Computed values

## HgZn3SeTe3 (R3m), on the lattice of HgZn3STe3
DFT-PBEsol results
computed VBM–CBM gap: 0.0 eV

## monoclinic C3ClN (P21/m)
rVV10 results
computed VBM–CBM gap: 3.5 eV